Calculated properties

formula  symmetry  system  theory  remark  result
ordered Hf0.75Ti0.25S2  No. 10  +1.5% biaxial strain in the (001) plane  GLLB-SC  -  calculated smallest valence-to-conduction band gap at the same k-point 1.028 eV
α-Li3N  -  +1% biaxial strain in the (0001) plane  GGA-PBE  -  strain energy 1.017 meV/atom; avg. in-plane stress (+ = tension) 1.446 GPa
ZrS3  -  sheet  HSEsol  -  calculated smallest valence-to-conduction band gap at the same k-point 1.973 eV
YbReMnSb2  No. 156  -  CHGNet 0.3.0 (machine-learned potential)  doubtful: it relaxed to a cell whose proportions differ from the given one's by over 8%  V/N 22.8 Å^3/atom